Calculated properties

1. ferroelectric orthorhombic HfO2, Ta(Hf) defect, charge -2, spin 1/2, about C1 symmetry, nucleus: O with 1 Ta at 2.06 Å and 2 Hf at 2.12 to 2.13 Å, 2.06 Å from the atom with the most spin: DFT-HSE06 (remark: this charge is never the stable one; the electron may be partly the host's own) ¹⁷O A-tensor eigenvalue of smallest magnitude 3.46 MHz, ¹⁷O principal hyperfine coupling constant (middle by magnitude) 4.47 MHz, ¹⁷O principal hyperfine coupling constant (largest in magnitude) -8.63 MHz, core correction A1c to the ¹⁷O Fermi-contact hyperfine coupling 2.22 MHz
2. hafnon (HfSiO4), H(i)-Al(Si) pair, charge -1, spin 1/2, about C1 symmetry, nucleus: O with 1 Si at 1.64 Å and 2 Hf at 2.15 to 2.19 Å, 2.1 Å from the atom with the most spin: DFT-HSE06 (remark: this charge is never the stable one) ¹⁷O A-tensor eigenvalue of smallest magnitude -27.0 MHz, ¹⁷O principal hyperfine coupling constant (middle by magnitude) -27.1 MHz, ¹⁷O principal hyperfine coupling constant (largest in magnitude) -54.3 MHz, core correction A1c to the ¹⁷O Fermi-contact hyperfine coupling 6.67 MHz
3. α-quartz SiO2, Na(i)-Sn(Si) pair, charge 0, spin 1/2, about C1 symmetry, nucleus: O with 1 Si at 1.59 Å and 1 Sn at 1.99 Å, 1.99 Å from the atom with the most spin: DFT-HSE06 ¹⁷O A-tensor eigenvalue of smallest magnitude -71.2 MHz, ¹⁷O principal hyperfine coupling constant (middle by magnitude) -71.4 MHz, ¹⁷O principal hyperfine coupling constant (largest in magnitude) -154 MHz, core correction A1c to the ¹⁷O Fermi-contact hyperfine coupling 22.1 MHz
4. monoclinic ZrO2, Mn(Zr) defect, charge +2, spin 1/2, about C1 symmetry, nucleus: O with 3 Zr at 2.16 to 2.23 Å, 2.96 Å from the atom with the most spin: DFT-HSE06 (remark: the ground state is unsure; may be spin-contaminated) ¹⁷O A-tensor eigenvalue of smallest magnitude -70.5 MHz, ¹⁷O principal hyperfine coupling constant (middle by magnitude) -71.5 MHz, ¹⁷O principal hyperfine coupling constant (largest in magnitude) 289 MHz, core correction A1c to the ¹⁷O Fermi-contact hyperfine coupling -104 MHz
5. B1 MgO, V(Mg)-Al(Mg) pair, charge 0, spin 1/2, about Cs symmetry, nucleus: O with 6 Mg at 2.08 to 2.16 Å, 2.92 Å from the atom with the most spin, mean of 2 alike: DFT-HSE06 (remark: HSE06, which gave the structure, may spread the hole too far; its structure isn't quite that of the measured centre) ¹⁷O A-tensor eigenvalue of smallest magnitude 2.92 MHz, ¹⁷O principal hyperfine coupling constant (middle by magnitude) 2.95 MHz, ¹⁷O principal hyperfine coupling constant (largest in magnitude) -12.8 MHz, core correction A1c to the ¹⁷O Fermi-contact hyperfine coupling 4.21 MHz
6. HfZrO4 in Pc, N on O's site next to N on O's site, polar orthorhombic phase, Hf and Zr in alternate (001) planes, charge +1, spin 1/2, on the O site with 1 Hf and 2 Zr at a mean 2.11 Å and the O site with 1 Hf and 2 Zr at a mean 2.11 Å, about C1 symmetry, nucleus: O with 2 Zr at 2.11 to 2.34 Å and 2 Hf at 2.14 to 2.16 Å, 2.53 Å from the atom with the most spin: DFT-HSE06 ¹⁷O A-tensor eigenvalue of smallest magnitude -3.28 MHz, ¹⁷O principal hyperfine coupling constant (middle by magnitude) -3.38 MHz, ¹⁷O principal hyperfine coupling constant (largest in magnitude) -8.19 MHz, core correction A1c to the ¹⁷O Fermi-contact hyperfine coupling 0.89 MHz
7. theta-Al2O3 in C2/m, Ga on Al's site next to Mg on Al's site, charge +1, spin 1, on the Al site with 4 O at a mean 1.77 Å and the Al site with 6 O at a mean 1.93 Å, about C1 symmetry, nucleus: O with 2 Al at 1.83 to 1.97 Å and 1 Mg at 2.12 Å, with the most spin: DFT-HSE06 ¹⁷O A-tensor eigenvalue of smallest magnitude 35.4 MHz, ¹⁷O principal hyperfine coupling constant (middle by magnitude) 36.0 MHz, ¹⁷O principal hyperfine coupling constant (largest in magnitude) -147 MHz, core correction A1c to the ¹⁷O Fermi-contact hyperfine coupling 51.0 MHz
8. monoclinic Ga2O3, Li(Ga)-Fe(Ga) pair, charge -2, spin 5/2, on the Ga site with 6 O at a mean 2.00 Å and the Ga site with 6 O at a mean 2.00 Å, about C1 symmetry, nucleus: O with 2 Ga at 1.82 to 1.92 Å and 1 Fe at 2.03 Å, 2.03 Å from the atom with the most spin: DFT-HSE06 ¹⁷O A-tensor eigenvalue of smallest magnitude -9.20 MHz, ¹⁷O principal hyperfine coupling constant (middle by magnitude) -11.0 MHz, ¹⁷O principal hyperfine coupling constant (largest in magnitude) -17.3 MHz, core correction A1c to the ¹⁷O Fermi-contact hyperfine coupling 2.46 MHz
9. tetragonal rutile SnO2, In(Sn)-In(Sn) pair, charge +1, spin 3/2, about C1 symmetry, nucleus: O with 1 Sn at 2.13 Å and 2 In at 2.22 to 2.29 Å, with the most spin: DFT-HSE06 (remark: a lower, rearranged state exists; a state with opposed spins is lower; the ground state is unsure) ¹⁷O A-tensor eigenvalue of smallest magnitude 27.0 MHz, ¹⁷O principal hyperfine coupling constant (middle by magnitude) 28.1 MHz, ¹⁷O principal hyperfine coupling constant (largest in magnitude) -105 MHz, core correction A1c to the ¹⁷O Fermi-contact hyperfine coupling 38.6 MHz